We ran HSE on orthorhombic HfBO3F (Pmma) and found that its computed energy band gap is 5.86 eV.
When orthorhombic MoO3 (Ama2) is calculated with r²SCAN, the calculated density is 4.58 g/cm3 and the energy of cohesion is 5.55 eV per atom. Experimentally, MoO3 (Pnma) has a density of 4.632 g/cm³. Experimentally, MoO3 (orthorhombic, Pnma) has a cohesive energy of 2136 kJ/mol, or 5.535 eV per atom (atomization energy at 0 K).